Simulation summary

Crystal  Space group  Functional  Result
tetragonal V₂RuRh₉  #123  r²SCAN  ΔH_f -0.25 eV per atom
cubic Sr₃Pt₄Ga₄  #217  r²SCAN  interband imaginary permittivity ε″ at 3 eV 7.9; interband imaginary permittivity ε″ at 5 eV 6.2
orthorhombic Ti₃Mo₂Zn  #65  r²SCAN  orbital-resolved DOS at E_F for Ti 3d (eV⁻¹ per Ti atom) 0.84; orbital-resolved DOS at E_F for Mo 4d (eV⁻¹ per Mo atom) 0.75; orbital-resolved DOS at E_F for Zn 3d (eV⁻¹ per Zn atom) 0.021
cubic CeRhSb  #216  HSE06  calculated direct gap E_g^dir 0.96 eV; calculated electronic band gap E_g with SOC included 0.78 eV; calculated smallest same-k valence-to-conduction gap with SOC 0.87 eV
NiPd3Zn4  I4/mmm  r²SCAN  D(E_F) 0.33 per eV per atom
cubic FeRuPtAl  #216  r²SCAN  calculated electronic band gap E_g with SOC included 0.00 eV
C8H7IO2Ru  P-1  r2SCAN+rVV10  splitting of the top two valence bands 0.05 eV
LiNb4O6  Pmmm  r²SCAN  Re(ε) at 633 nm 6.7; imaginary part of the dielectric function at 633 nm 13
monoclinic Ta₄Nb₅Rh₂  #12  r²SCAN  shear modulus G 72.3 GPa; E 194 GPa; Poisson ratio (ν) 0.34; density ρ 12.2 g/cm3; inverse volume compressibility 208 GPa; Ranganathan–Ostoja-Starzewski anisotropy index 0.08
monoclinic C₄H₁₆ClI₅N₈S₄  #14  r2SCAN+rVV10  calculated E_g 2.23 eV
trigonal In₃Cr₂Br₉  #156  r2SCAN+U+rVV10  ΔH_f -0.88 eV per atom
monoclinic K₃AgMg₂F₉  #12  HSE06  calculated direct gap E_g^dir 2.56 eV